Simulation summary

Formula  Theory  Remark  Result
Fm-3m HoTe(100) on Pm-3m BaZrO3(100)  r2SCAN+rVV10 with HSE06 band edges  this method failed a lab check: a barrier's change between two metals on one substrate; 4f levels left out  electron barrier 0.0608 eV; hole barrier 4.62 eV
In<sub>x</sub>Ga<sub>1−x</sub>As (x = 0.4375)/In<sub>x</sub>Al<sub>1−x</sub>P (x = 0.3125) heterostructure grown on GaAs(001)  HSE06 + SOC  -  electron barrier from the first layer into the second 0.362 eV; hole barrier from the first layer into the second 0.940 eV; theoretical first layer's gap 0.784 eV; theoretical second layer's gap 2.09 eV